| Compound | Symmetry | System | Method | Remark | Result |
|---|---|---|---|---|---|
| cubic Ra2CuPoO6 | Fm-3m | - | r2SCAN meta-GGA | - | lattice constant a 8.377 Å |
| rhombohedral LaFe2Si | R-3m | (11-20)-oriented surface, film thickness 6.1 Å | optPBE-vdW | doubtful: it includes the strain energy of another functional's geometry | surface energy 1.64 J/m2 |
| CaHfSiO5 | C2/c | Bi substituting for Si, 1 in 4 | HSE06 hybrid DFT | - | lattice constant a 6.989 Å; lattice constant b 9.011 Å; lattice constant c 7.571 Å; mean distance from the doped site to its 4 nearest neighbours 2.067 Å; change in volume per atom 5.795 % |
| orthorhombic Pd5In2Ge | Pbam | In-site Zn, on 1 of 8 sublattice sites | r2SCAN meta-GGA | - | lattice constant a 5.626 Å; lattice constant b 10.82 Å; lattice constant c 4.197 Å; mean distance from the doped site to its 10 nearest neighbours 2.739 Å; change in volume per atom -1.321 % |